DFT results

A neutral Ca-on-I antisite in Ca$_{2}$IKO$_{6}$ (R3, no. 146) (40 atoms per supercell) was studied in BLYP, where its calculated widest gap near the Fermi level equals 1.739 eV and its calculated gap between filled and empty levels equals 0.189 eV.